Calculated properties

compound  space group  case  method  remark  result
Rh₃Pt₅Zn₄  P4/mmm  -  DFT (r2SCAN)  -  formation energy -0.41 eV per atom
Co₅NiGe₃  Pnma  -  DFT (r2SCAN)  the magnetic order is undecided  magnetic moment 0.52 μB per atom
La₄Zn₅P  Cmcm  -  DFT (r2SCAN)  the magnetic order is undecided  magnetic moment 0.13 μB per atom
Cs₂HgPb  Cmcm  -  HSEsol  -  magnetic moment 0.00 μB per atom
GdCo₂Ga₂  I4/mmm  -  DFT (r2SCAN)  -  formation energy -0.32 eV per atom
CdOI2  P3  -  r²SCAN+rVV10  -  density 5.19 g/cm³; energy above competing phases 95 meV/atom; cohesive energy 2.37 eV/atom
monoclinic GeP  -  -  DFT (r2SCAN)  -  magnetic moment 0.00 μB per atom
ZrSiSe₄  P2₁/c  -  r²SCAN+rVV10  -  magnetic moment 0.00 μB per atom
Os₇Ir₃B₁₀  P6̄m2  non-spin-polarized  DFT (r2SCAN)  -  formation energy -0.24 eV per atom
MnFe6  P-6m2  (10-11) surface  DFT (r2SCAN)  -  surface energy 2.04 J/m²
ScFeIr₂  Fm3̄m  -  DFT (r2SCAN)  -  formation energy -0.57 eV per atom
SrIn₂Ge₂As₂  R3̄m  -  r²SCAN+rVV10  -  formation energy -0.55 eV per atom